Computed values

compound, system, theory, remark, C_Q(¹⁷O) [MHz], electric field gradient asymmetry parameter
amorphous-phase InGaZnO4, "O atom (bonded to 1 Ga and 2 Zn; 3.00 Å from the defect) at an O vacancy holding one H (charge +1; as H on metal; the missing O was bonded to 1 In, 1 Ga and 2 Zn; nearest metals Zn at 2.1 Å, Ga at 2.1 Å, In at 2.1 Å, Zn at 2.3 Å and Zn at 3.3 Å)", DFT (r2SCAN), "such values missed their lab check; a learned potential made the glass; the sign means little, as η is near 1", -3.47, 0.92